CrNi3Ir [P2_1/m] was studied in r²SCAN, where its mean Bader basin volume V_Bader of Cr equals 10.1 Å3, its mean Bader basin volume V_Bader of Ni equals 10.7 Å3 and its mean Bader basin volume V_Bader of Ir equals 16.6 Å3.